Simulation summary

With HSE06 hybrid DFT, we obtain for Pt4Ti4SiGe3 (space group #215) (remark: doubtful: it includes the strain energy of another functional's geometry) an E_mix (ref. TiPtGe and TiPtSi, both F-43m) of -0.594 meV atom⁻¹.